Calculated properties

| Crystal | Space group | Case | Functional | Remark | Effective mass of electrons [mₑ] | lab value |
|---|---|---|---|---|---|---|
| orthorhombic Hf2SnN4 | Imma | - | GLLB-SC | - | 0.32 | - |
| orthorhombic Ti2ZrPb3O9 | Pmm2 | -1.5% isotropic strain within the (100) plane | DFT (LDA) | doubtful | 0.95 | - |
| SiSe2 | I-42d | on the lattice of GeSe2 | DFT-PBE | doubtful | 0.65 | - |
| Rh2O3(II)-type indium oxide | - | under +4.5% shear between [010] and [100] | BLYP | - | 0.12 | unstrained In2O3 (Ia-3): electron mass 0.3 m_e (crystalline) |
| hexagonal ordered In0.5Ga0.5S | P6_3mc | - | DFT (LDA) | - | 0.15 | - |
| monoclinic Al3ScO6 | Cm | (100) biaxial strain, ε∥ = +3.6%, ε⊥ = 0 | DFT-PBEsol | - | 0.46 | - |
| GeSi4C5 | P3m1 | - | GFN1-xTB (tight binding) | - | 0.84 | - |
| Zn5Se3Te2 | Imm2 | +1% uniaxial strain along [001] | DFT (r2SCAN) | - | 0.12 | - |